* α-cristobalite SiO2(101) with a single-silanol density of 4.9 nm⁻², band of the antisymmetric N-C stretch of CH3 bonded to N (mixed with the rock of CH3 bonded to N; the lower in wavenumber of 2 such; one mode per cell) at the reacting site after the step O-SiMe3* + ZrCp(NMe2)3 → O-Zr(C5H5)(NMe2)2* + SiMe3(NMe2) (earlier: SiMe3(NMe2) binds at O-H and loses NMe2 as HNMe2), 1.6 nm² cell: rev-vdW-DF2 (remark: such values missed their lab check in r2SCAN+rVV10; the product may have lower forms) wave number (harmonic) 1110 cm^-1